First-principles data

r2SCAN molecular dynamics predicts that a lattice Ga atom given an initial recoil energy in GaSb (space group No. 216) (bonded to 4 Sb, 144-atom cell at 0 K, kicked about 3° off [111], 3° from pointing at a bonded neighbour, on a line that passes 0.1 Å from the Sb atom 2.6 Å ahead, one trajectory after a recoil of 14.3 eV) has a number of vacant Ga sites left of 1, a number of vacant Sb sites left of 0.00, a number of atoms left out of place (interstitial, shifted or on another element's site) of 1, a number of atoms that took a like atom's site of 0.00 and a final distance of the struck atom from its site of 5.2 Å.